First-principles data

amorphous indium gallium zinc oxide with an atomic ratio of In:Ga:Zn = 5:1:3, O atom (bonded to 1 In, 1 Ga and 2 Zn; to 1 Ga and 2 Zn without the defect; 2.50 Å from the defect) at interstitial H (charge -1; as H on metal; nearest metals Zn at 1.7 Å, Zn at 1.8 Å, Zn at 1.9 Å, In at 3.3 Å and In at 3.3 Å) by r2SCAN (remark: such values missed their lab check; a learned potential made the glass; usually not the lowest form at this charge) → quadrupole coupling C_Q of ¹⁷O 3.06 MHz, field-gradient asymmetry η 0.22